Calculated properties

the reaction AlH3(N(CH3)3)* → AlH2(N(CH3)3)* + H* on Rh(111) precovered with 2.5 Me-amd per nm² (1.57 nm² cell, Me-amd: N,N'-dimethylacetamidinate) was studied in rev-vdW-DF2 (remark: this method missed its lab check on clean surfaces' barriers; the clean surface's cell may differ in width), where its energy of the transition state less that on the clean surface, both relative to the gas equals 0.89 eV.
an O vacancy holding two H in amorphous In-Ga-Zn oxide (In:Ga:Zn = 3:1:2) was studied in HISS (remark: a learned potential made the glass; not checked against measurements; a larger cell would probably lower r2SCAN's barrier at most sites), where its standard deviation over sites of the lowest single-hop barrier (charge 0, from two H on metals to H2) equals 0.31 eV.
Within HSE06 hybrid DFT, Au on Ga's site in wurtzite GaN in P63mc (charge 0, spin 1, about Cs symmetry, nucleus: N with 3 Ga at 1.88 to 1.93 Å and 1 Au at 2.12 Å, 2.12 Å from the atom with the most spin, mean of 2 alike) (remark: the ground state is unsure) is found to have an isotropic ¹⁴N hyperfine coupling a of 3.94 MHz, an axial ¹⁴N hyperfine coupling b (A∥ = a + 2b) of 3.26 MHz, a quadrupole coupling eQVzz/h of ¹⁴N of 0.91 MHz, a field-gradient asymmetry η of 0.56, a net spin on the atom (in its Voronoi cell) of 0.163 electrons and a net s spin on the atom (in its PAW sphere) of 0.005 electrons.
Within HSE06 ΔSCF on r²SCAN geometries, an O atom (neighbours Ga at 1.91 Å (which has 5 O), Ga at 2.02 Å (4 O), In at 2.12 Å (6 O), In at 2.43 Å (7 O); 2.51 Å from the defect) at an O vacancy with one H 2.1 Å away (charge -1; as H on metal; the missing O was bonded to 2 Ga and 1 Zn; the metals nearest to the vacant site are Ga at 1.6 Å, Zn at 1.9 Å, Ga at 1.9 Å, Ga at 2.7 Å and Zn at 3.4 Å) in a-In–Ga–Zn–O with cation ratio In:Ga:Zn = 2:1:1 (remark: not checked against measurements; a learned potential made the glass; it may ionize in a larger cell; metals trap two of the electrons, and in HSE06 such forms are almost never as stable as charge +1; without the cell's charged background, about 0.2 eV higher per unit of positive charge) is found to have a core-level O 1s binding-energy shift (relative to its element's mean in the defect-free film) of 0.06 eV.
Within HSE06 ΔSCF, a Hf atom (bonded to 6 O at 2.01 to 2.16 Å; 4.0 Å from the defect's centre; 4.3 Å into the amorphous HfO2 from the interface) at interstitial O (charge -2; 5.8 Å into the amorphous HfO2 from the interface) in a stack of a-HfO₂ on a-InGaZnO₄ (remark: atoms' shifts narrowly missed their lab check; one small model of the interface; includes a wider rearrangement of the stack; atoms move off their sites; the frozen core made Hf's shifts 21% too large in test molecules) is found to have a core-level Hf 4f binding-energy shift (relative to the same atom without the defect) of -0.67 eV.
Within transition-state theory with Eckart tunneling on ωB97M-V//ωB97X-D3(BJ), the gas-phase ligand exchange Rh(MeCp)(chd) + Al(CH3)3 → Rh(CH3)(chd) + Al(MeCp)(CH3)2 (chd: 1,3-cyclohexadiene) (remark: not checked against measurements; in ωB97M-V at 300 °C it's limited by the products' separation, so only an upper bound) is found to have a log10 of the reaction probability per collision (100 °C, high-pressure limit) of -24.8, a log10 of the reaction probability per collision (200 °C, high-pressure limit) of -19.3, a log10 of the reaction probability per collision (300 °C, high-pressure limit) of -15.7 and a log10 of the reaction probability per collision (400 °C, high-pressure limit) of -13.2.
Within PBEsol on HSE06 geometries, the Cuᵢ-Sn_Si complex in α-quartz silica (charge +2, spin 1/2, about C1 symmetry, nucleus: O with 2 Si at 1.68 Å and 1 Cu at 1.91 Å, 1.91 Å from the atom with the most spin) is found to have an isotropic ¹⁷O hyperfine coupling a of -25.2 MHz, an axial ¹⁷O hyperfine coupling b (A∥ = a + 2b) of -12.2 MHz, a quadrupole coupling eQVzz/h of ¹⁷O of 5.38 MHz and a net spin on the atom (in its Voronoi cell) of 0.068 electrons.
Within HSE06 hybrid DFT, Sb on Y's site in cubic Y2O3 in Ia-3 (on the Y site with 6 O neighbours at a mean 2.28 Å, net spin 0 μB at charge +2 and 1 μB at charge +1) (remark: one charge is never the lowest (negative U); such energies were too low in their lab check) is found to have a vertical emission energy if radiative (electron capture at charge +2) of 0.73 eV and a vertical photoionization energy (electron release from charge +1) of 3.68 eV.
Within r2SCAN meta-GGA, an O atom (bonded to 1 In and 3 Zn; 2.35 Å from the defect) at an O vacancy with one H 2.1 Å away (charge -1; as H on metal; the missing O was bonded to 2 In and 2 Zn; the metals nearest to the vacant site are Zn at 1.7 Å, In at 2.0 Å, Zn at 2.3 Å, In at 2.6 Å and Zn at 2.6 Å) in amorphous indium-zinc oxide (1:3 In:Zn) (remark: not checked against measurements; a learned potential made the glass; it may ionize in a larger cell; metals trap two of the electrons, and in HSE06 such forms are almost never as stable as charge +1; without the cell's charged background, about 0.2 eV higher per unit of positive charge; with the core hole its sign may differ) is found to have an initial-state O 1s binding-energy shift (relative to its element's mean in the defect-free film) of -0.10 eV and an initial-state O 1s binding-energy shift (relative to the same atom without the defect) of -0.23 eV.
Within r2SCAN meta-GGA, an O atom (bonded to 2 Ga and 2 Zn; to 3 Ga without the defect; 2.52 Å from the defect) at an O vacancy (charge +2; the missing O was bonded to 2 Ga and 1 Zn; nearest metals Zn at 2.2 Å, Ga at 2.4 Å, Ga at 2.9 Å, Zn at 3.3 Å and Ga at 3.3 Å) in amorphous gallium-zinc oxide (5:1 Ga:Zn) (remark: such values missed their lab check; a learned potential made the glass; includes a lasting rearrangement of the glass) is found to have a quadrupole coupling C_Q of ¹⁷O of 4.31 MHz and a field-gradient asymmetry η of 0.27.
acetylacetone (enol) adsorbed on bare α-Al2O3(1-102) (coverage 0.82 per nm², reacted: split into C5H7O2 (on Al) and H (on O), 1 O-H bond opened) was studied in HSE06-D3//r²SCAN+rVV10 (remark: other products may be lower), where its reactive adsorption energy from the gas (negative if exothermic) equals -2.99 eV.
the Zr(NH₂)Cl₃···NH₃ precursor complex on the gas-phase protolysis pathway to Zr(NH₂)₂Cl₂ + HCl (calculated as a singlet) was studied in ωB97X-D3(BJ), where its Zr-Cl distance (bond that the reaction breaks) equals 2.38 Å, its Zr-Cl Mayer bond order (bond that the reaction breaks) equals 0.99, its H-N distance (bond that the reaction breaks) equals 1.02 Å, its H-N Mayer bond order (bond that the reaction breaks) equals 0.97, its Zr-N distance (bond that the reaction forms) equals 2.41 Å and its Zr-N Mayer bond order (bond that the reaction forms) equals 0.34.
Within RPBE//rev-vdW-DF2, Al(CH₃CH(CH₂)CH₃)Cl_ads → Al(CH₃CH(CH₂)CH₃)_ads + Cl_ads on NiAl(100) (Al termination) (remark: this method puts whole depositions too far uphill) is found to have a reaction energy (each species adsorbed separately) of -0.66 eV.
Hf_Bi in rhombohedral bismuth telluride in R3̄m was studied in DD-RSH-CAM, where its distance from the Hf atom to its nearest neighbour, Te (charge +1) equals 2.91 Å and its displacement of the Hf atom from the lattice site (charge +1) equals 0.24 Å.
Interstitial Be at the core of the 30° Shockley partial dislocation with As core atoms in cubic boron arsenide in F4̄3m (Burgers vector 1/6⟨112⟩, line along ⟨110⟩, glide plane (111), core structure: glide set, with its core atoms paired along the line, one defect per 13.5 Å of line) was studied in r2SCAN meta-GGA (remark: this method missed its lab check in Si; the clean dislocation would itself be charged), where its binding energy to the dislocation (positive if they attract, Fermi level at mid-gap, charge 0 at the core and +2 in the bulk) equals 2.31 eV.
Rh on Hf's site in monoclinic HfO2 in P21/c (charge 0, spin 1/2, about C1 symmetry, nucleus: O with 1 Rh at 1.91 Å and 2 Hf at 2.09 to 2.16 Å, 1.91 Å from the atom with the most spin) was studied in HSE06 hybrid DFT, where its principal ¹⁷O hyperfine value (smallest in size) equals 8.66 MHz, its principal ¹⁷O hyperfine value (middle in size) equals 13.5 MHz, its principal ¹⁷O hyperfine value (largest in size) equals -44.8 MHz and its core-polarization part of the isotropic ¹⁷O hyperfine coupling equals 13.0 MHz.
Within DFT (PBEsol), polar orthorhombic (Pca21) HfO2 with Al on 12.5% of the cation sites and Mo on 6.25% of the cation sites (stress-free, one quasi-random Hf26Al4Mo2O64 cell, uniform polarization reversal with oxygen crossing the cation planes, through Pbcm) (remark: the same calculation in r2SCAN+rVV10 missed its lab check; real films switch at far lower fields) is found to have an intrinsic coercive field from the path's steepest slope (forward) of 15.5 MV/cm and an intrinsic coercive field from the path's steepest slope (backward) of 16.3 MV/cm.
An O atom (bonded to 4 Zn at 1.94 to 1.99 Å) in amorphous gallium-zinc oxide (1:1 Ga:Zn) (quenched sample no. 7, free of defects) was studied in HSE06 on r²SCAN geometries (remark: such values missed their lab check; a learned potential made the glass), where its quadrupole coupling C_Q of ¹⁷O equals 0.63 MHz.
Within r2SCAN meta-GGA, an Pd atom occupying an Nb site in amorphous NbN (averaged over the different sites) (remark: a learned potential made the glass) is found to have a Bader charge of Pd of -0.10 e, a Bader volume of Pd of 16.6 Å³, a magnetic moment of Pd of 0 μB and a distance from Pd to its nearest atom of 2.13 Å.
Si₃H₈ adsorbed at 5.7 CO nm⁻² precoverage on the Ni-terminated δ-Ni₂Si(100) surface (axes b<a<c) (in-plane cell area 1.05 nm²) was studied in rev-vdW-DF2 (remark: the layer rearranges into a higher form than its reference, and a lower one may exist; it may split as it lands), where its shortest bond from adsorbate Si to surface Ni equals 2.28 Å, its shortest bond from adsorbate H to surface Ni equals 1.55 Å, its longest Si-H bond length within the adsorbate equals 1.77 Å and its longest Si-Si bond length within the adsorbate equals 2.35 Å.
Within HSE06 hybrid DFT, O_i close to the Si(001)–Si₂N₂O boundary (0.3 Å into Si from interface 2, 2 Si bonds at q = 0, 2 Si bonds at q = -2) (remark: one site in one model; its rebonding leaves an atom further out short of a bond; the defect moves or rebonds away from this site; this method missed its lab check) is found to have an isotropic Si-29 hyperfine coupling of the atom with the most spin (charge state -1) of -196.0 MHz.
Mn on C's site in 4H-SiC in P63mc (4H polytype, quasi-cubic (k) C site, charge +1, 2 unpaired electrons, Mn relaxed off the site, like an interstitial beside a vacancy, no free-carrier scattering, 1e20 defects/cm³, averaged over directions) was studied in HSE06 (partly with r²SCAN force constants) + T-matrix and Boltzmann transport (remark: the same calculation in r2SCAN missed its lab check on dopants that give free carriers; the defect's scattering is probably a little low; leaves out scattering by the defect's spin or reorientation; from a small supercell, whose images affect the defect strongly), where its lattice thermal conductivity at 300 K (with only the defect's force-constant change) equals 198 W/(m K).
Within ωB97M-V/SMD//B3LYP-D4 with no outer waters, the aqueous conversion of [CeO(C2H5NO2)(H2O)5]²⁺ (pentagonal bipyramidal, singlet, ligand bound by 1 carboxyl O, protonated at amine N) to [CeO(C2H5NO2)(H2O)4]²⁺ (pentagonal bipyramidal, singlet, ligand bound by 2 carboxyl O, protonated at amine N) (balanced by liquid water; ligand, in any protonation state: glycinate) (remark: not checked against measurements) is found to have a standard Gibbs energy change at 25 °C of -7.5 kJ/mol.
Within r2SCAN meta-GGA, rhombohedral germanium telluride in R3m (polar rhombohedral structure, in compression along [0001], other stresses relaxed) (remark: on a k-mesh that may miss the band edges) is found to have a computed band gap (at 0% compressive strain) of 0.59 eV, a computed band gap (at 0.8% compressive strain) of 0.60 eV, a computed band gap (at 2% compressive strain) of 0.61 eV, a computed band gap (at 4% compressive strain) of 0.64 eV and a computed band gap (at 6% compressive strain) of 0.53 eV.